First-principles data

InGaZnO4 (space group P2/m), N dopant on an O site (N_{O}), Ga and Zn ordered in rows, charge +1, spin 1, on the O site with 2 Ga and 2 Zn at a mean 1.99 Å, about Cs symmetry by hybrid DFT (HSE06) (remark: such values missed their lab check; this charge is never the stable one; not corrected for spin contamination) => ZFS parameter D (spin-spin only) 36356 MHz, magnitude of the zero-field splitting parameter E (spin-spin contribution only) 791 MHz
8-formula-unit BaTiO3 perovskite supercell with 4 Sn substituted for Ti, one quasi-random cell, stress-free, space group Cc, pseudocubic axes a ≤ b ≤ c, single domain at 0 K and fixed strain by DFT (LDA) (remark: the same calculation in r2SCAN+rVV10 missed its lab check; the cell is polar, so this may be a frozen ferroelectric's response) => differential permittivity along a averaged over fields from −1 to +1 MV/cm 34.4, a-axis polarisation induced by a field of 1 MV/cm in the less polarisable sense 2.72 μC/cm², energy-storage density W at E = 1 MV/cm (E ∥ a, stiffer sense) 1.34 J/cm³, dielectric polarisation induced along a by a 1 MV cm⁻¹ field in the higher-permittivity sense 3.19 μC/cm², a-axis stored energy density U at 1 MV/cm for the softer polarity 1.66 J/cm³
a-SiO2 terminated by OH at an areal density of 4.1 nm⁻², band of the rock of CH3 bonded to C (mixed with the rock of CH3 bonded to N; the highest in wavenumber of 3 such; 3 modes per cell) at the reacting site before the step O-H* + O-Hf(NEtMe)3* → (O)2Hf(NEtMe)2* + HNEtMe (earlier: Hf(NEtMe)4 binds at O-H and loses NEtMe as HNEtMe), 1.5 nm² cell by DFT-PBEsol (remark: not checked against measurements; one small patch, and a learned potential made the glass; rough, from few k-points) => infrared intensity per cell, sum of the two in-plane polarizations 11 km/mol
bare Ir(111), C atom (bonded to 2 O and C, and to Ir of the surface) of intact adsorbed CF3COOH, coverage 0.98 per nm² by PBEsol ΔSCF on r²SCAN+rVV10 geometries (remark: not checked against measurements) => ΔBE(C 1s) vs. C bonded to 2 O and C in CF3COOH(g) after adding Φ of the adsorbate-free surface -4.05 eV
nitrogen substituting for oxygen in amorphous indium gallium zinc oxide (In:Ga:Zn = 1:2:1), at an O site originally bonded to Ga at 1.84 Å, Zn at 1.88 Å, Ga at 1.88 Å by HISS (remark: a learned potential made the glass; not checked against measurements, and a related check on crystals missed; a single hole may be bound too weakly; one site in one model; may include the glass's own relaxation) => correlation energy U -0.31 eV
bare Mo(110), reaction Si(nPr)(OMe)3 → SiC5H13O2* + CH2O* + H* (in which further bonds part too; Si(nPr)(OMe)3 = trimethoxy(propyl)silane), 1.12 nm² cell, gas at 10 Pa by transition-state theory on r²SCAN+rVV10 (remark: this method missed its lab check on sticking probabilities; other bonds change too; with estimated vibrations) => log10 of the rate constant of the reverse reaction in s⁻¹ at 250 °C -4.9
acetylacetone (enol) adsorbed on hydroxylated bixbyite In2O3(111), with 3.4 bridging OH per nm², coverage 0.56 per nm², intact by rev-vdW-DF2//r²SCAN+rVV10 (remark: not checked against measurements; at best metastable, as a reacted form is lower in r2SCAN+rVV10; a bond of the surface opens) => ΔE_ads (negative means binding) -0.76 eV
H(ads) on Ru(10-15) predosed with O to 13.3 atoms per nm², 1.35 nm² cell by rev-vdW-DF2 (remark: the layer rearranges into a higher form than its reference, and a lower one may exist; the search may have missed a lower arrangement of the layer) => shortest H–Ru bond length between adsorbate and surface 1.74 Å
F-covered diamond(100) at 2.0 F atoms/nm², starting from the clean (2×1) symmetric-dimer surface, 1.01 nm² cell by r²SCAN+rVV10 (remark: r2SCAN+rVV10's magnetism here may be an artefact; this method missed its lab check on level shifts) => vacuum level offset between the modified and unmodified surfaces (modified minus unmodified), referenced to the bulk-like region of the slab 0.27 eV
Rh(CH2CHCH2)* + O* → Rh(CH2CHCH)* + OH* step on the (211) surface of Rh by RPBE//rev-vdW-DF2 (remark: this method puts whole depositions too far uphill) => reaction energy at infinite separation of the adsorbed species -0.10 eV
the Li vacancy on Al/Li-terminated L12 Al3Li(110), top atoms shifted to the lowest form found in the cut's own cell by PBEsol + transition-state theory with r²SCAN vibrations (remark: the same calculation in r2SCAN missed its lab check on pure metals' adatoms; this form of the face wouldn't be stable in equilibrium) => decimal logarithm of the defect diffusivity in cm²/s for surface migration along [001] at 300 °C -5.1, log10 of the mass-transfer surface diffusivity δs·Ds in cm^3/s along [001] at 100 °C, stoichiometric composition -21.9, log10 of the mass-transfer surface diffusivity δs·Ds in cm^3/s along [001] at 300 °C, stoichiometric composition -17.6, log10 of the mass-transfer surface diffusivity δs·Ds in cm^3/s along [001] at 400 °C, stoichiometric composition -16.4
gas-phase reaction Al(Me-amd)I2 → AlI2 + Me-amd, Me-amd: N,N'-dimethylacetamidinate by rev-vdW-DF2//PBE0-D3(BJ) (remark: not checked against measurements) => reaction enthalpy at 298 K 458.4 kJ/mol